Simulation summary

Compound, Space group, Case, Method, Remark, Largest spin moment on one atom [μB]
FeTe, -, "nanosheet, on the lattice of FeSe", DFT-HSE06, -, 2.987
CrAsS4, -, nanosheet, DFT-PBE, not the ground state, 3.135
monoclinic Cr2HfGe2, No. 13, -, DFT-PBE, -, 2.160
orthorhombic FeSbO4, No. 65, +2.4% uniaxial strain along [010], LDA+U, -, 3.858
rhombohedral Sr7NiPt2O12, No. 155, -, DFT-r2SCAN, -, 1.650
Mn4Zr3Si6, I4/mmm, -, DFT-PBE, -, 1.990
orthorhombic Ca3FeCu2Pb3, No. 44, -, DFT-PBE, -, 2.710
Cr2OSeBr2, Pmm2, -, DFT-PBE, -, 3.448